Calculated properties

When Bi4Sb2Te9 (space group C2/m, no. 12) is calculated with PBE+D3(BJ), the avg. interlayer spacing is 10.06 Å. We ran DFT-PBEsol on MnP-type palladium monogermanide (space group Pnma, no. 62) and found that its D(E) averaged from about 0.4 eV below to about 0.4 eV above EF is 0.292 states/eV per atom. We ran DFT-PBE on a niobium(V) oxide(010) slab (space group Pmmn, no. 59) (t_film = 12.9 Å) (remark: doubtful: it includes the strain energy of another functional's geometry) and found that its E_surf is 0.50 J m⁻². We ran PET-MAD-S 1.6 (machine-learned potential) on Ca_In^0 in CaIn2 (space group P6_3/mmc, no. 194) (36-atom host supercell, In-rich regime) and found that its formation enthalpy is 3.17 eV. When the (11-20) surface of ZrTi2NbN4 (space group R3m) (4.6 Å film) is calculated with DFT-PBEsol, the work function is 3.36 eV. We ran DFT-PBEsol on a tetragonal gamma-lithium aluminum oxide(001) slab (t_film = 11.0 Å) and found that its computed minimum vertical band gap is 3.866 eV. We ran DFT-r2SCAN on a lithium fluoride(110) slab (t_film = 9.9 Å) and found that its IP is 7.56 eV. Measurements on LiF (Fm-3m) find an ionisation energy of 12 eV (approximate value, top of F 2p valence band). When TiZrSi4 (space group Pm) is calculated with DFT-PBE, the computed electronic band gap is 0.00 eV. When a sheet of Sn3Se2S4 (space group P-1) (1 layer) is calculated with MACE-MPA-0+D3(BJ) (machine-learned potential), the cleaving energy is 0.37 J m⁻². When a Li2TaNbO6(11-20) slab (space group R-3, no. 148) (t_film = 10.4 Å) is calculated with WC, the computed electronic band gap is 3.10 eV. We ran MEAM (force field) on Fe3Co2Ni (space group P4/mmm, no. 123) (remark: without LO-TO splitting) and found that its top zone-centre optical mode is 282 1/cm. We ran DFT-PBEsol on Se_Te in rock-salt lead(II) telluride (space group Fm-3m, no. 225) (1-in-16 replacement) and found that its unit cell dimension a is 6.426 Å, its average distance from the impurity site to the 6 nearest atoms is 3.128 Å and its volume change per atom is -0.884 %.